Computed values

Crystal	System	Functional	Remark	Result
NH2 on the (10-15) surface of ruthenium precovered with 8.9 oxygen atoms per nm²	lateral cell area: 1.35 nm²	r²SCAN+rVV10//rev-vdW-DF2	the same calculation in rev-vdW-DF2 missed its lab check on clean surfaces; the layer rearranges into a higher form than its reference, and a lower one may exist; the search may have missed a lower arrangement of the layer	formation energy ΔEf with respect to gaseous NH3 and H2 -0.57 eV; shift in adsorption energy vs. the clean surface (positive if weaker) 0.80 eV
atomic hydrogen adsorbed on molybdenum (321) with SiCl preadsorbed at 5.4 per nm²	lateral cell area: 1.11 nm²	optB88-vdW//rev-vdW-DF2	the same calculation in rev-vdW-DF2 missed its lab check on clean surfaces; an adsorbed state may be short-lived; the layer is metastable	formation energy referenced to gas-phase H2 -0.56 eV; shift in adsorption energy vs. the clean surface (positive if weaker) 0.19 eV